Calculated properties

Crystal  Space group  measured  Functional  Result
orthorhombic NiTeO₄  Imma  -  r2SCAN+U+rVV10  atomic volume 13.3 Å3/atom
orthorhombic SrAu₅Al₂ intermetallic  Immm  -  DFT-r2SCAN  D_calc 11.5 g/cm3
trigonal Sr₂ZnMnO₂S₂  P3m1  -  DFT-r2SCAN  m*_DOS (electrons) 0.35 m0; effective density of states for electrons at T = 300 K 5.1e+18 per cm³; gap to the next-higher conduction band in the same spin channel 0.26 eV; valence-band hole effective mass 7.4 m0; hole density-of-states effective mass 6.5 m0; effective density of states for holes at T = 300 K 4.1e+20 per cm³
cubic Cu₇PS₆  P2₁3  -  DFT-r2SCAN  atomic volume 15.9 Å3/atom
tetragonal Ru₂AgZn₉ intermetallic  P4/mmm  -  DFT-r2SCAN  mean Bader charge on ruthenium atoms -0.54 e; mean Bader charge on silver atoms -0.33 e; mean Bader charge on zinc atoms 0.16 e
trigonal barium platinum tantalum oxide (BaPtTaO₆)  P312  -  DFT-r2SCAN  formation energy -2.13 eV/atom
trigonal cerium manganese iodide (CeMnI₆)  P-31m  -  r2SCAN+U+rVV10  absolute value of the nuclear quadrupole coupling constant of iodine 313 MHz; highest NQR transition frequency for I 83.9 MHz
orthorhombic tungsten nitride (WN)  Pnma  -  DFT-r2SCAN  DOS at E_F 0.35 per eV per atom
triclinic thallium titanium tin chloride (TlTiSn₂Cl₈)  P-1  -  r2SCAN+U+rVV10  electron band mass 10.00 m0
monoclinic LiSiS₂  P2/m  -  DFT-r2SCAN  principal EFG component V_zz at the Si site -4.58 ×10²¹ V/m²; silicon electric field gradient (EFG) asymmetry parameter 0.56
monoclinic Sb₂OS₂  C2/m  refractive index 2.74 (kermesite, at 589 nm, middle principal value)  r2SCAN+rVV10 shifted to the HSE06 gap  long-wavelength refractive index 2.96; high-frequency dielectric constant 8.75; real refractive index (589 nm) 3.36; zero-frequency electronic birefringence Δn(0) 0.342; optical birefringence at 589 nm 0.446; lowest photon energy with direct absorption coefficient α_dir ≥ 1 μm⁻¹ 1.96 eV
cubic lanthanum titanium germanide (La₂TiGe₆)  Fm-3m  -  DFT-r2SCAN  bulk modulus B 87 GPa
orthorhombic Ca₆ZnGa₅ intermetallic  Cmmm  -  DFT-r2SCAN  formation energy -0.44 eV/atom
tetragonal La₂InAl₂ intermetallic  P4/mbm  -  DFT-r2SCAN  DOS at E_F 0.93 per eV per atom
orthorhombic CaIrZnAl intermetallic  Amm2  -  DFT-r2SCAN  absolute value of the nuclear quadrupole coupling constant of aluminum 11.5 MHz; highest NQR transition frequency for Al 3.19 MHz
NH4Y(C2O4)(SO4)·H2O  P21/c  -  r2SCAN + SOC  spin splitting ΔE_VB 0.00 meV; spin-splitting coefficient α_VB 0.00 eV Å; magnitude of the conduction-band spin splitting 0.00 meV; conduction-band spin-splitting coefficient α 0.00 eV Å
orthorhombic calcium magnesium oxide (Ca₃MgO₄)  Pmmm  -  DFT-r2SCAN  bulk modulus B 125 GPa
Sc2Rh6C  Fm-3m  -  DFT-r2SCAN  mean Bader atomic volume of scandium 9.6 Å3; mean Bader atomic volume of rhodium 16.5 Å3; mean Bader atomic volume of carbon 6.9 Å3
Sc6GaAs2Se3  C2/m  -  DFT-r2SCAN  ρλ product along the least favorable axis 35.0 ×10⁻¹⁶ Ω m²
orthorhombic La₃Pd₄Ge₂Si₂  Immm  -  DFT-r2SCAN  shear modulus μ 34.2 GPa; Young's modulus 92.6 GPa; Poisson's ratio σ 0.35; D_calc 7.49 g/cm3; inverse volume compressibility 103 GPa; universal anisotropy index (5G_V/G_R + K_V/K_R − 6) 0.13
monoclinic Mn₂I₃Br₃  Pm  -  r2SCAN+U+rVV10  net magnetization 0.39 T; spin polarization P at the Fermi energy 10 %
rhombohedral Hf₃Co₈Ga intermetallic  R3m  -  DFT-r2SCAN  atomic volume 13.2 Å3/atom
CaIr2P  I41/amd  -  DFT-r2SCAN  Ir–P nearest-neighbor distance 2.23 Å; Ca–Ir nearest-neighbor distance 2.99 Å
monoclinic cesium thallium niobium bromide (CsTlNbBr₆)  C2/c  -  r2SCAN+rVV10  magnitude of the Nb spin magnetic moment with spin-orbit coupling 0.69 μB; net spin magnetic moment including spin–orbit interaction 1.00 μB per formula unit